{"compound": "LiMgAlSi3As6", "space_group": "P2_1", "method": "r2SCAN", "net spin moment [μB/atom]": 0.00}
{"compound": "Cs2CeO3", "space_group": "Cmc2_1", "method": "r2SCAN", "net spin moment [μB/atom]": 0.00}
{"compound": "Pr2O2(CN2)", "space_group": "P-3m1", "method": "r2SCAN", "remark": "4f moments left out", "net spin moment [μB/atom]": 0.00}
{"compound": "Mo2NiPt3", "space_group": "Pmmm", "method": "r2SCAN", "net spin moment [μB/atom]": 0.00}
{"compound": "NaSr4CuSb2Te2", "space_group": "Pmmn", "method": "r2SCAN+rVV10", "net spin moment [μB/atom]": 0.00}
{"compound": "Ir16Si31", "space_group": "I-43m", "method": "r2SCAN", "net spin moment [μB/atom]": 0.00}
{"compound": "Cu3HfTa3O12", "space_group": "R-3", "method": "r2SCAN", "remark": "the magnetic order is undecided", "net spin moment [μB/atom]": 0.11}
{"compound": "MgMn3Au2Te12", "space_group": "Pm", "method": "r2SCAN", "remark": "the magnetic order is undecided", "net spin moment [μB/atom]": 0.73}
{"compound": "CuAuTe3", "space_group": "P3m1", "method": "r2SCAN+rVV10", "net spin moment [μB/atom]": 0.00}
{"compound": "NaCrGe2O6", "space_group": "C2/c", "method": "r2SCAN+U", "remark": "the magnetic order is undecided", "net spin moment [μB/atom]": 0.30}
{"compound": "HgF2·H2O", "space_group": "P4/nmm", "method": "r2SCAN+rVV10", "net spin moment [μB/atom]": 0.00}
{"compound": "orthorhombic MgGeN2", "space_group": "Pna21", "method": "HSE06", "net spin moment [μB/atom]": 0.00}